We ran PBE on a freestanding sheet of B<sub>4</sub>C<sub>2</sub>SeS (remark: doubtful: the cell and its end members may not have kept one structure) and found that its ΔE<sub>mix</sub> vs. isostructural 2D B<sub>2</sub>CSe and 2D B<sub>2</sub>CS is -5.207 meV per atom.